First-principles data

When cubic CaNi₄In (space group F4̄3m) is calculated with DFT (r2SCAN), the mean atomic volume is 14.2 Å³ per atom.
We ran r2SCAN+rVV10 on monoclinic YCCl (space group C2/m) and found that its mean atomic volume is 19.7 Å³ per atom.
When La3Nd2Sb3 (space group P63/mcm) is calculated with DFT (PBE), the mean atomic volume is 32.2 Å³ per atom.
We ran DFT (r2SCAN) on hexagonal Li₃EuAg₂ (space group P6/mmm) and found that its mean atomic volume is 21.0 Å³ per atom.
When trigonal Tl₄MnS₃ (space group P3̄m1) is calculated with DFT (r2SCAN), the mean atomic volume is 27.7 Å³ per atom.
When Co2O3 (space group C2/m) is calculated with r2SCAN+U, the mean atomic volume is 9.7 Å³ per atom.
When hexagonal LuTlPo₂ (space group P6₃/mmc) is calculated with r2SCAN+rVV10, the mean atomic volume is 35.3 Å³ per atom.
We ran r2SCAN+rVV10 on rhombohedral K₃Au₃PbPo (space group R3m) and found that its mean atomic volume is 30.4 Å³ per atom.